Crystal, Space group, Method, Volume [Å³ per atom]
InGaSe2, R3m, PBE+D3(BJ), 26.7